First-principles data

crystal & symmetry & theory & volume per atom [Å3/atom] \\
\hline
CoAl$_{2}$ & Fm$\bar{3}$m, No. 225 & DFT (PBEsol) & 14.7 \\